First-principles data

Crystal	Space group	Theory	Remark	Volume per atom [A^3/atom]
Al$_4$Ga$_4$N$_5$P$_3$	I$\bar{4}$2m, No. 121	PET-OMat-S (machine-learned potential)	-	14.2
ordered MgS$_{0.75}$Te$_{0.25}$	Amm2, No. 38	MACE-MPA-0 (machine-learned potential)	-	25.9
O$_{12}$Se$_3$Te	P$\bar{1}$, No. 2	GGA-PBE	-	10.9
sodium trisulfide (Na$_2$S$_3$)	Cmc2$_1$, No. 36	MACE-MPA-0 (machine-learned potential)	doubtful: it relaxed to a cell whose proportions differ from the given one's by over 8%	23.1